Computed values

Formula & Symmetry & Method & Remark & Result \\
\hline
L10 MnIr & P4/mmm & r2SCAN & - & largest atom-resolved magnetic moment 3.43 μ_B; saturation magnetization 0.00 T; unsigned degree of spin polarisation at E$_F$ 0.00 %; min(E$_{non}$-FM) − E$_{FM}$ -183 meV per magnetic atom \\
Cu$_{10}$Mn$_3$S$_8$ & Cc & r2SCAN & the magnetic order is undecided & largest atom-resolved magnetic moment 4.16 μ_B; saturation magnetization 0.00 T; min(E$_{non}$-FM) − E$_{FM}$ -122 meV per magnetic atom \\
VMnFe$_2$ & Fm$\bar{3}$m & r2SCAN & - & largest atom-resolved magnetic moment 2.92 μ_B; saturation magnetization 1.28 T; unsigned degree of spin polarisation at E$_F$ 46 % \\
Nb$_2$CoB$_2$ & Immm & r2SCAN & - & largest atom-resolved magnetic moment 0.80 μ_B; saturation magnetization 0.00 T; unsigned degree of spin polarisation at E$_F$ 0.00 %; min(E$_{non}$-FM) − E$_{FM}$ -19.3 meV per magnetic atom \\